Simulation summary

HSE06 run on monoclinic HfO2 in P21/c, Sn on Hf's site next to interstitial N, charge +2, spin 1/2, about C1 symmetry, nucleus: Hf with 7 O at 2.06 to 2.27 Å and 1 N at 2.38 Å, 2.38 Å from the atom with the most spin (remark: the isotropic part lacks core polarization) finished: isotropic ¹⁷⁷Hf hyperfine coupling a = -8.77 MHz, axial ¹⁷⁷Hf hyperfine coupling b (A∥ = a + 2b) = -0.68 MHz